DFT results

When the gas-phase reaction HfCl3(NC4H8) → HfCl3 + NC4H8 (NC4H8: pyrrolidino) is calculated with ωB97M-V//PBE0-D3(BJ) (remark: not checked against measurements), the bond dissociation enthalpy, ΔH_298 is 394.1 kJ mol⁻¹, the free energy change ΔG for the reaction at 298 K, 1 bar is 344 kJ mol⁻¹, the free energy change ΔG for the reaction at 500 K, 1 bar is 307 kJ mol⁻¹ and the free energy change ΔG for the reaction at 700 K, 1 bar is 270 kJ mol⁻¹.

We ran binary-encounter-Bethe (BEB) theory on Hartree-Fock orbitals with an ωB97M-V threshold on gaseous ICl3 (name: iodine trichloride) (remark: not checked against measurements) and found that its total electron-impact ionization cross section at the peak is 13.7 Å² and its electron energy at the peak of the ionisation cross section is 68 eV.

We ran CCSD(T)//PBE0-D3(BJ) on the gas-phase reaction BH2(OEt) → BH2(OH) + C2H4 (remark: not checked against measurements) and found that its ΔrH(298 K) is 59.0 kJ mol⁻¹.

When intact adsorbed CF3COOH on bare TiN(100) (coverage 0.86 per nm²) is calculated with r²SCAN on r²SCAN+rVV10 geometries (remark: at best metastable, as a reacted form is lower), the Φ (with adsorbate) is 3.13 eV.

We ran CCSD(T)//ωB97X-D3(BJ) on the gas-phase dissociative electron attachment e⁻ + GeCl(OEt) → GeCl + OEt⁻ (remark: not checked against measurements) and found that its 0 K thermochemical threshold energy is 2.36 eV.

When (0001)-oriented GaN with OH (θ = 0.75) and H2O (θ = 0.25) on separate top Ga atoms, after Cl-for-OH substitution at an areal density of 1.0 × 10¹⁴ cm⁻² (1.05 nm² cell) is calculated with r²SCAN+rVV10 (remark: from a provisional projection; the polar slab has an unscreened field; the starting surface has a lower form), the average Ga-N back-bond ICOHP before surface modification (bonds that stay intact, surface Ga that receives 1 added Cl) is -5.61 eV and the mean ICOHP per intact Ga–N back bond in the modified surface, surface Ga carrying 1 added Cl is -5.65 eV.

When an antipolar Pbca ZrO2 (010) slab in vacuum (2 cation layers) (indexed on a 10.1 × 5.3 × 5.1 Å cell, bare) is calculated with r²SCAN+rVV10 (remark: not checked against measurements), the energy of the parent bulk crystal relative to the bulk monoclinic (P21/c) phase is 21.0 meV per cation.

When a neutral Li atom interacting with a neutral Be atom in vacuum (lowest electronic state found, positive if the Be end is positive) is calculated with scalar-relativistic r²SCAN, the dipole moment function μ(R) at R = 0.6 Å is -1.16 D, the dipole moment function μ(R) at R = 0.7 Å is -1.41 D, the dipole moment function μ(R) at R = 0.8 Å is -1.62 D, the dipole moment function μ(R) at R = 0.9 Å is -1.78 D, the dipole moment function μ(R) at R = 1 Å is -1.88 D and the dipole moment function μ(R) at R = 1.1 Å is -1.92 D.

We ran PBE0-D3(BJ) on the gas-phase reaction cyclo[CHCHCHCHCHCHCHCH] → cyclo[CCHCHCCHCHCHCH] + H2 and found that its modulus of the imaginary harmonic frequency of the transition structure is 1274 cm⁻¹, its carbon-hydrogen distance in the activated complex (bond being broken) is 1.583 angstrom and its TS distance of the nascent H–H bond is 0.936 angstrom.

We ran TASK on r²SCAN geometries on 4H-SiC (P63mc) doped with nitrogen to 1.3×10²¹ cm⁻³ (2.78% of the carbon sites) (periodic array of neutral dopants, site beside 4 Si (hexagonal), at the undoped r2SCAN lattice, site symmetry 3m, no spin-orbit coupling) (remark: the same calculation in HSE06 missed its lab check; another form is close in energy, and other methods may prefer it) and found that its c-axis electron conductivity mass of the pristine host under equivalent rigid-band n-type doping is 0.631 m₀ and its in-plane (⊥ c) electron optical mass for the rigid-band host at equal carrier concentration is 0.369 m₀.

When ThCr2Si2-type Pd2SrSb2 (#139) (r2SCAN structure) is calculated with r²SCAN with spin–orbit coupling, the ρ₀λ product along a (constant mean free path approximation) is 18.4 ×10⁻¹⁶ Ω m², the ρ₀λ product along c (constant mean free path approximation) is 12.1 ×10⁻¹⁶ Ω m² and the resistivity × mean free path (constant MFP, based on direction-averaged conductivity) is 15.7 ×10⁻¹⁶ Ω m².

When the etch step (*N)2(*NH)SnF + HF(g) → (*N)2SnF2···*NH2 (HF adding across the Sn-N back bond (to *NH); Sn in place of the reacting Si atom) on β-Si3N4(0001) with 6.0 NH2 and 6.0 NH per nm² (1.50 nm² cell) is calculated with r²SCAN+rVV10 (remark: the saddle may be that of another motion; charges from the smooth valence density), the transition-state Bader charge q of the reacting tin atom is 2.29 e, the transition-state Bader charge q of the reacting nitrogen atom is -1.76 e, the transition-state Bader charge q of the reacting fluorine atom is -0.80 e and the transition-state Bader charge q of the reacting hydrogen atom is 0.70 e.